Calculated properties

Compound & Space group & System & Functional & Remark & Result \\
\hline
C2 Cr1 Ti1 & R3̄m & - & LDA & - & density of states N(E) averaged over approximately E_F ± 0.2 eV 0.509 states/eV per atom; average v_F 2.745 10⁵ m/s \\
Janus PtSSe & - & freestanding sheet, N = 3 layers & PBE+D3(BJ) & doubtful & density of states N(E) averaged over approximately E_F ± 0.2 eV 0.155 states/eV per atom \\
MgSc2Ga2 & P4/mbm & (100) surface, 7.2 Å film & r²SCAN & doubtful & density of states N(E) averaged over approximately E_F ± 0.2 eV 0.846 states/eV per atom \\
C1 N3 Zr4 & C2/m & (010) surface, 8.1 Å thick film & PBEsol & - & density of states N(E) averaged over approximately E_F ± 0.2 eV 0.399 states/eV per atom \\
Al2 Mg1 & Cmcm & (100) surface, 8.3 Å thick film & PBE & doubtful & density of states N(E) averaged over approximately E_F ± 0.2 eV 0.358 states/eV per atom \\
orthorhombic TiNiSi & Pnma & (001) surface, 10.5 Å film & PBEsol & - & density of states N(E) averaged over approximately E_F ± 0.2 eV 0.838 states/eV per atom \\
HfZrSe4 & R-3m & (11-20) surface, 9.9 Å film & PBEsol & - & density of states N(E) averaged over approximately E_F ± 0.2 eV 0.166 states/eV per atom \\
Ni1 Pt1 Si2 & P4mm & (110) surface, 9.2 Å thick film & WC & - & density of states N(E) averaged over approximately E_F ± 0.2 eV 0.227 states/eV per atom \\
rhombohedral Sb & R3̄m & (112̄0) surface, 4.4 Å thick film & LDA & - & density of states N(E) averaged over approximately E_F ± 0.2 eV 0.292 states/eV per atom \\
O2 V1 & - & (100)-oriented film, ~9 Å thick & optB86b-vdW & - & density of states N(E) averaged over approximately E_F ± 0.2 eV 0.417 states/eV per atom; spin polarization near E_F 93.57 %; maximum local spin moment 1.365 μB \\
Nb3 S4 & P6₃/m & (0001) surface, 8.4 Å thick film & LDA & - & density of states N(E) averaged over approximately E_F ± 0.2 eV 0.675 states/eV per atom \\
Cu1 Ti1 & P4/mmm & (110) surface, 5.6 Å thick film & PBE & - & density of states N(E) averaged over approximately E_F ± 0.2 eV 1.408 states/eV per atom \\
AgAl & - & (11-20) film, about 9 Å thick, with Sn for the outermost Al & revPBE+D3 & doubtful & density of states N(E) averaged over approximately E_F ± 0.2 eV 0.404 states/eV per atom \\
Ag & R3̄m & (112̄0) surface, 8.6 Å thick film & LDA (VWN) & - & density of states N(E) averaged over approximately E_F ± 0.2 eV 0.343 states/eV per atom \\
Li2 Zn1 & R3m & - & PBEsol & - & density of states N(E) averaged over approximately E_F ± 0.2 eV 0.386 states/eV per atom; average v_F 8.679 10⁵ m/s \\
Mn1 Se1 & - & (001)-oriented film, approx. thickness 8 Å, Zn instead of the outermost Mn & LDA & - & density of states N(E) averaged over approximately E_F ± 0.2 eV 0.384 states/eV per atom; spin polarization near E_F 27.24 %; maximum local spin moment 3.713 μB \\
Ru2 Ta1 Ti1 & P4/mmm & (110) surface, 4.3 Å thick film & r²SCAN & doubtful & density of states N(E) averaged over approximately E_F ± 0.2 eV 0.727 states/eV per atom \\
Hf1 Se4 Ta1 & P2/m & freestanding sheet, 1-layer slab & r2SCAN+D3(BJ)-ATM & doubtful & density of states N(E) averaged over approximately E_F ± 0.2 eV 0.379 states/eV per atom \\
N3 Nb1 Zr2 & P3̄m1 & (101̄0) surface, 8.4 Å thick film & PBEsol & - & density of states N(E) averaged over approximately E_F ± 0.2 eV 0.580 states/eV per atom \\
Ni1 W1 & P4/mmm & - & PBEsol & - & density of states N(E) averaged over approximately E_F ± 0.2 eV 0.916 states/eV per atom \\
Ti2NbN3 & I4/mmm & (001) surface, 12.8 Å film & LDA & - & density of states N(E) averaged over approximately E_F ± 0.2 eV 0.489 states/eV per atom \\
Au & Fm-3m & - & r²SCAN & - & density of states N(E) averaged over approximately E_F ± 0.2 eV 0.272 states/eV per atom; average v_F 14.25 10⁵ m/s \\
Pt1 Te1 & R3̄m & - & AM05 & - & density of states N(E) averaged over approximately E_F ± 0.2 eV 0.474 states/eV per atom; average v_F 7.661 10⁵ m/s \\
VCo2Al & Fm-3m & (110) surface, 4.0 Å film & PBEsol & - & density of states N(E) averaged over approximately E_F ± 0.2 eV 1.232 states/eV per atom; maximum local spin moment 0.000 μB \\